DFT results

When N trapped at a vacancy of Ni in NiAl in Pm-3m (N next to 1 Ni and 4 Al, including the vacancy's formation, N taken from NH3 with release of H2, removed Ni referred to the pure element) is calculated with RPBE on rescaled r²SCAN geometries (remark: not checked against measurements), the E_sol (no ZPE) is 2.77 eV and the ΔE_sol (with r2SCAN ZPE correction) is 2.37 eV. We ran scalar-relativistic r²SCAN on an isolated pair of neutral Pt atoms (lowest electronic state found) and found that its excitation energy from the lowest to the next electron configuration found at 0.7 Å is 0.49 eV, its excitation energy from the lowest to the next electron configuration found at 0.8 Å is 0.21 eV, its excitation energy from the lowest to the next electron configuration found at 0.9 Å is 0.28 eV, its excitation energy from the lowest to the next electron configuration found at 1 Å is 0.82 eV, its excitation energy from the lowest to the next electron configuration found at 1.2 Å is 0.97 eV and its excitation energy from the lowest to the next electron configuration found at 1.3 Å is 0.17 eV. We ran rev-vdW-DF2//r²SCAN+rVV10 on the reaction H* + H* → H2(g) (recombinative desorption) at neighbouring atoms of two dimers in one row (Si-H and Sn-H) on H-covered Si(001)-2×1 (2.36 nm² cell) (remark: not checked against measurements) and found that its energy change of reaction, final state = separated products is 1.35 eV, its ΔE(ads. products), pre-desorption reaction energy is 1.27 eV and its E_des (product) is 0.07 eV. We ran optB88-vdW//rev-vdW-DF2 on the reaction Mo(N(CH3)2)4* → Mo(CH3NCH2)(N(CH3)2)3* + H* on Mo/N-terminated β-Mo2N(001) (remark: this method puts whole depositions too far uphill) and found that its reaction energy relative to isolated adsorbed species, without coadsorbate interactions is -0.44 eV.